DFT results

When F occupying the oxygen site in underdense a-InGaZnO4 (ρ = 5.24 g cm⁻³) (at an O site originally bonded to Ga at 1.82 Å, Ga at 1.89 Å, Zn at 2.03 Å) is calculated with HSE06 (remark: a learned potential made the glass; not checked against measurements; one site in one model), the reaction energy of filling the O vacancy (negative if favourable) (from ½F2, charge 0 when empty and +1 when filled, Fermi level at the conduction band minimum) is -4.72 eV and the reaction energy of filling the O vacancy (negative if favourable) (from ½F2, charge +2 when empty and +1 when filled, Fermi level at the conduction band minimum) is -4.23 eV.
When N on O's site in amorphous In-Ga oxide (In:Ga = 1:2) (at an O site originally bonded to Ga at 1.82 Å, In at 2.10 Å, In at 2.21 Å) is calculated with HSE06 (remark: a learned potential made the glass; not checked against measurements, and a related check on crystals missed; one site in one model), the reaction energy of filling the O vacancy (negative if favourable) (from ½N2, charge 0 when empty and -1 when filled, Fermi level at the conduction band minimum) is 0.28 eV and the reaction energy of filling the O vacancy (negative if favourable) (from ½N2, charge +2 when empty and -1 when filled, Fermi level at the conduction band minimum) is -0.36 eV.
We ran DD-PBE0 on F on O's site in amorphous In-Zn oxide (In:Zn = 5:1) (at an O site originally bonded to In at 2.08 Å, In at 2.13 Å, In at 2.17 Å, In at 2.27 Å) (remark: a learned potential made the glass; not checked against measurements; one site in one model; includes a lasting rearrangement of the glass) and found that its reaction energy of filling the O vacancy (negative if favourable) (from ½F2, charge 0 when empty and +1 when filled, Fermi level at the conduction band minimum) is -4.63 eV and its reaction energy of filling the O vacancy (negative if favourable) (from ½F2, charge +2 when empty and +1 when filled, Fermi level at the conduction band minimum) is -4.36 eV.
When a-InGaZnO (In:Ga:Zn = 10:1:1) with one O atom replaced by F (mean over sites) is calculated with r2SCAN (remark: a learned potential made the glass; not checked against measurements; the sites that gave a value needn't be typical), the reaction energy of filling the O vacancy (negative if favourable) (from ½F2, charge 0 when empty and +1 when filled, Fermi level at the conduction band minimum) is -4.99 eV.
We ran HSE06 on F on O's site in amorphous In-Ga-Zn oxide (In:Ga:Zn = 3:1:1) (at an O site originally bonded to Zn at 1.96 Å, Zn at 2.06 Å, In at 2.08 Å, Zn at 2.14 Å) (remark: a learned potential made the glass; not checked against measurements; one site in one model) and found that its reaction energy of filling the O vacancy (negative if favourable) (from ½F2, charge 0 when empty and +1 when filled, Fermi level at the conduction band minimum) is -4.41 eV and its reaction energy of filling the O vacancy (negative if favourable) (from ½F2, charge +2 when empty and +1 when filled, Fermi level at the conduction band minimum) is -4.32 eV.
We ran DD-PBE0 on nitrogen substituting for oxygen in amorphous Ga2O3 (at an O site originally bonded to Ga at 1.81 Å, Ga at 1.87 Å, Ga at 1.92 Å) (remark: a learned potential made the glass; not checked against measurements, and a related check on crystals missed; one site in one model) and found that its reaction energy of filling the O vacancy (negative if favourable) (from ½N2, charge 0 when empty and -1 when filled, Fermi level at the conduction band minimum) is -1.60 eV and its reaction energy of filling the O vacancy (negative if favourable) (from ½N2, charge +2 when empty and -1 when filled, Fermi level at the conduction band minimum) is -3.75 eV.
When F on O's site in amorphous In-Ga-Zn oxide (In:Ga:Zn = 1:2:1) (at an O site originally bonded to Ga at 1.82 Å, Ga at 1.90 Å, In at 2.20 Å) is calculated with DD-PBE0 (remark: a learned potential made the glass; not checked against measurements; one site in one model), the reaction energy of filling the O vacancy (negative if favourable) (from ½F2, charge 0 when empty and +1 when filled, Fermi level at the conduction band minimum) is -3.92 eV and the reaction energy of filling the O vacancy (negative if favourable) (from ½F2, charge +2 when empty and +1 when filled, Fermi level at the conduction band minimum) is -4.82 eV.
We ran HISS on F on O's site in amorphous Ga-Zn oxide (Ga:Zn = 1:5) (mean over sites) (remark: a learned potential made the glass; not checked against measurements) and found that its reaction energy of filling the O vacancy (negative if favourable) (from ½F2, charge 0 when empty and +1 when filled, Fermi level at the conduction band minimum) is -4.02 eV and its reaction energy of filling the O vacancy (negative if favourable) (from ½F2, charge +2 when empty and +1 when filled, Fermi level at the conduction band minimum) is -5.49 eV.
We ran r2SCAN on amorphous indium zinc oxide (1:2 In:Zn) with one O replaced by F (at an O site originally bonded to Zn at 1.93 Å, Zn at 2.07 Å, Zn at 2.07 Å, Zn at 2.15 Å, Zn at 2.16 Å) (remark: a learned potential made the glass; not checked against measurements; one site in one model) and found that its reaction energy of filling the O vacancy (negative if favourable) (from ½F2, charge 0 when empty and +1 when filled, Fermi level at the conduction band minimum) is -4.80 eV and its reaction energy of filling the O vacancy (negative if favourable) (from ½F2, charge +2 when empty and +1 when filled, Fermi level at the conduction band minimum) is -3.15 eV.
When a-InGaZnO (In:Ga:Zn = 2:3:1) with one O atom replaced by F (at an O site originally bonded to In at 2.05 Å, In at 2.08 Å, In at 2.11 Å) is calculated with HISS (remark: a learned potential made the glass; not checked against measurements; one site in one model), the reaction energy of filling the O vacancy (negative if favourable) (from ½F2, charge 0 when empty and +1 when filled, Fermi level at the conduction band minimum) is -4.39 eV and the reaction energy of filling the O vacancy (negative if favourable) (from ½F2, charge +2 when empty and +1 when filled, Fermi level at the conduction band minimum) is -5.02 eV.
We ran r2SCAN on a-InGaZnO (In:Ga:Zn = 3:2:1) with one O atom replaced by N (at an O site originally bonded to Ga at 1.98 Å, Ga at 2.11 Å, In at 2.12 Å, In at 2.19 Å) (remark: a learned potential made the glass; not checked against measurements, and a related check on crystals missed; one site in one model) and found that its reaction energy of filling the O vacancy (negative if favourable) (from ½N2, charge 0 when empty and -1 when filled, Fermi level at the conduction band minimum) is 0.46 eV and its reaction energy of filling the O vacancy (negative if favourable) (from ½N2, charge +2 when empty and -1 when filled, Fermi level at the conduction band minimum) is 0.66 eV.
We ran HSE06 (relaxed in HSE06) on amorphous gallium zinc oxide (1:2 Ga:Zn) with one O replaced by Cl (at an O site originally bonded to Ga at 1.85 Å, Zn at 1.97 Å, Zn at 2.02 Å, Zn at 2.12 Å) (remark: a learned potential made the glass; not checked against measurements; one site in one model) and found that its reaction energy of filling the O vacancy (negative if favourable) (from ½Cl2, charge 0 when empty and +1 when filled, Fermi level at the conduction band minimum) is -1.61 eV and its reaction energy of filling the O vacancy (negative if favourable) (from ½Cl2, charge +2 when empty and +1 when filled, Fermi level at the conduction band minimum) is -2.26 eV.
When N on O's site in amorphous In-Ga-Zn oxide (In:Ga:Zn = 2:1:1) (at an O site originally bonded to Ga at 1.86 Å, Ga at 1.88 Å, Zn at 2.10 Å, In at 2.14 Å) is calculated with r2SCAN (remark: a learned potential made the glass; not checked against measurements, and a related check on crystals missed; one site in one model), the reaction energy of filling the O vacancy (negative if favourable) (from ½N2, charge 0 when empty and -1 when filled, Fermi level at the conduction band minimum) is -0.39 eV and the reaction energy of filling the O vacancy (negative if favourable) (from ½N2, charge +2 when empty and -1 when filled, Fermi level at the conduction band minimum) is -0.13 eV.
When a-InGaZnO (In:Ga:Zn = 1:3:2) with one O atom replaced by N (at an O site originally bonded to Ga at 1.84 Å, Ga at 1.85 Å, Zn at 1.99 Å) is calculated with DD-PBE0 (remark: a learned potential made the glass; not checked against measurements, and a related check on crystals missed; one site in one model), the reaction energy of filling the O vacancy (negative if favourable) (from ½N2, charge 0 when empty and -1 when filled, Fermi level at the conduction band minimum) is -0.57 eV and the reaction energy of filling the O vacancy (negative if favourable) (from ½N2, charge +2 when empty and -1 when filled, Fermi level at the conduction band minimum) is -2.52 eV.
We ran HISS on amorphous indium zinc oxide (2:1 In:Zn) with one O replaced by F (at an O site originally bonded to In at 2.04 Å, In at 2.05 Å, In at 2.11 Å) (remark: a learned potential made the glass; not checked against measurements; one site in one model) and found that its reaction energy of filling the O vacancy (negative if favourable) (from ½F2, charge 0 when empty and +1 when filled, Fermi level at the conduction band minimum) is -4.50 eV and its reaction energy of filling the O vacancy (negative if favourable) (from ½F2, charge +2 when empty and +1 when filled, Fermi level at the conduction band minimum) is -4.88 eV.
When a-InGaZnO (In:Ga:Zn = 2:1:2) with one O atom replaced by Cl (at an O site originally bonded to Ga at 1.80 Å, Zn at 1.96 Å, In at 2.10 Å) is calculated with DD-PBE0 (remark: a learned potential made the glass; not checked against measurements; one site in one model), the reaction energy of filling the O vacancy (negative if favourable) (from ½Cl2, charge 0 when empty and +1 when filled, Fermi level at the conduction band minimum) is -0.98 eV and the reaction energy of filling the O vacancy (negative if favourable) (from ½Cl2, charge +2 when empty and +1 when filled, Fermi level at the conduction band minimum) is -2.19 eV.
When F on O's site in amorphous Ga-Zn oxide (Ga:Zn = 2:1) (at an O site originally bonded to Ga at 1.86 Å, Ga at 1.92 Å, Ga at 2.02 Å) is calculated with DD-PBE0 (remark: a learned potential made the glass; not checked against measurements; one site in one model), the reaction energy of filling the O vacancy (negative if favourable) (from ½F2, charge 0 when empty and +1 when filled, Fermi level at the conduction band minimum) is -3.96 eV and the reaction energy of filling the O vacancy (negative if favourable) (from ½F2, charge +2 when empty and +1 when filled, Fermi level at the conduction band minimum) is -5.43 eV.
We ran DD-PBE0 on a-InGaZnO (In:Ga:Zn = 5:1:6) with one O atom replaced by F (at an O site originally bonded to Ga at 1.90 Å, Zn at 1.97 Å, In at 2.11 Å, Zn at 2.12 Å) (remark: a learned potential made the glass; not checked against measurements; one site in one model) and found that its reaction energy of filling the O vacancy (negative if favourable) (from ½F2, charge 0 when empty and +1 when filled, Fermi level at the conduction band minimum) is -4.49 eV and its reaction energy of filling the O vacancy (negative if favourable) (from ½F2, charge +2 when empty and +1 when filled, Fermi level at the conduction band minimum) is -4.56 eV.
We ran HISS on amorphous indium zinc oxide (1:1 In:Zn) with one O replaced by N (at an O site originally bonded to Zn at 1.87 Å, Zn at 1.95 Å, In at 2.03 Å) (remark: a learned potential made the glass; not checked against measurements, and a related check on crystals missed; one site in one model) and found that its reaction energy of filling the O vacancy (negative if favourable) (from ½N2, charge 0 when empty and -1 when filled, Fermi level at the conduction band minimum) is 1.06 eV and its reaction energy of filling the O vacancy (negative if favourable) (from ½N2, charge +2 when empty and -1 when filled, Fermi level at the conduction band minimum) is 0.03 eV.
When Cl on O's site in amorphous In-Ga-Zn oxide (In:Ga:Zn = 1:3:6) (at an O site originally bonded to Ga at 1.83 Å, Zn at 1.94 Å, Zn at 1.94 Å, Zn at 2.40 Å) is calculated with HSE06 (remark: a learned potential made the glass; not checked against measurements; one site in one model), the reaction energy of filling the O vacancy (negative if favourable) (from ½Cl2, charge 0 when empty and +1 when filled, Fermi level at the conduction band minimum) is -1.07 eV and the reaction energy of filling the O vacancy (negative if favourable) (from ½Cl2, charge +2 when empty and +1 when filled, Fermi level at the conduction band minimum) is -1.62 eV.
We ran HSE06 (relaxed in HSE06) on amorphous indium zinc oxide (1:5 In:Zn) with one O replaced by F (at an O site originally bonded to Zn at 2.00 Å, Zn at 2.11 Å, In at 2.15 Å, In at 2.21 Å) (remark: a learned potential made the glass; not checked against measurements; one site in one model) and found that its reaction energy of filling the O vacancy (negative if favourable) (from ½F2, charge 0 when empty and +1 when filled, Fermi level at the conduction band minimum) is -4.59 eV and its reaction energy of filling the O vacancy (negative if favourable) (from ½F2, charge +2 when empty and +1 when filled, Fermi level at the conduction band minimum) is -4.23 eV.
When F on O's site in amorphous In-Ga oxide (In:Ga = 1:5) (at an O site originally bonded to Ga at 1.84 Å, Ga at 1.84 Å, Ga at 1.92 Å) is calculated with HSE06 (relaxed in HSE06) (remark: a learned potential made the glass; not checked against measurements; one site in one model), the reaction energy of filling the O vacancy (negative if favourable) (from ½F2, charge 0 when empty and +1 when filled, Fermi level at the conduction band minimum) is -3.37 eV and the reaction energy of filling the O vacancy (negative if favourable) (from ½F2, charge +2 when empty and +1 when filled, Fermi level at the conduction band minimum) is -5.13 eV.
When a-InGaZnO (In:Ga:Zn = 3:1:2) with one O atom replaced by F (at an O site originally bonded to Ga at 1.80 Å, In at 2.07 Å, In at 2.24 Å) is calculated with HSE06 (relaxed in HSE06) (remark: a learned potential made the glass; not checked against measurements; one site in one model), the reaction energy of filling the O vacancy (negative if favourable) (from ½F2, charge 0 when empty and +1 when filled, Fermi level at the conduction band minimum) is -4.37 eV and the reaction energy of filling the O vacancy (negative if favourable) (from ½F2, charge +2 when empty and +1 when filled, Fermi level at the conduction band minimum) is -4.11 eV.
We ran r2SCAN on amorphous gallium zinc oxide (1:1 Ga:Zn) with one O replaced by Cl (at an O site originally bonded to Ga at 1.92 Å, Ga at 1.96 Å, Zn at 2.00 Å, Zn at 2.21 Å) (remark: a learned potential made the glass; not checked against measurements; one site in one model) and found that its reaction energy of filling the O vacancy (negative if favourable) (from ½Cl2, charge 0 when empty and +1 when filled, Fermi level at the conduction band minimum) is -2.95 eV and its reaction energy of filling the O vacancy (negative if favourable) (from ½Cl2, charge +2 when empty and +1 when filled, Fermi level at the conduction band minimum) is -3.28 eV.
We ran HSE06 (relaxed in HSE06) on amorphous indium gallium oxide (3:1 In:Ga) with one O replaced by N (mean over sites) (remark: a learned potential made the glass; not checked against measurements, and a related check on crystals missed; the sites that gave a value needn't be typical) and found that its reaction energy of filling the O vacancy (negative if favourable) (from ½N2, charge 0 when empty and -1 when filled, Fermi level at the conduction band minimum) is 0.45 eV.
We ran DD-PBE0 on amorphous indium zinc oxide (1:3 In:Zn) with one O replaced by N (at an O site originally bonded to Zn at 1.98 Å, Zn at 2.03 Å, Zn at 2.04 Å, In at 2.06 Å) (remark: a learned potential made the glass; not checked against measurements, and a related check on crystals missed; one site in one model) and found that its reaction energy of filling the O vacancy (negative if favourable) (from ½N2, charge 0 when empty and -1 when filled, Fermi level at the conduction band minimum) is 0.85 eV and its reaction energy of filling the O vacancy (negative if favourable) (from ½N2, charge +2 when empty and -1 when filled, Fermi level at the conduction band minimum) is 0.88 eV.
When a-InGaZnO (In:Ga:Zn = 1:4:1) with one O atom replaced by N (at an O site originally bonded to Ga at 1.82 Å, Ga at 1.83 Å, Zn at 2.02 Å) is calculated with HISS (remark: a learned potential made the glass; not checked against measurements, and a related check on crystals missed; one site in one model), the reaction energy of filling the O vacancy (negative if favourable) (from ½N2, charge 0 when empty and -1 when filled, Fermi level at the conduction band minimum) is -0.71 eV and the reaction energy of filling the O vacancy (negative if favourable) (from ½N2, charge +2 when empty and -1 when filled, Fermi level at the conduction band minimum) is -2.74 eV.
We ran DD-PBE0 on amorphous indium gallium oxide (1:1 In:Ga) with one O replaced by F (at an O site originally bonded to Ga at 1.83 Å, In at 2.09 Å, In at 2.10 Å) (remark: a learned potential made the glass; not checked against measurements; one site in one model) and found that its reaction energy of filling the O vacancy (negative if favourable) (from ½F2, charge 0 when empty and +1 when filled, Fermi level at the conduction band minimum) is -4.14 eV and its reaction energy of filling the O vacancy (negative if favourable) (from ½F2, charge +2 when empty and +1 when filled, Fermi level at the conduction band minimum) is -4.30 eV.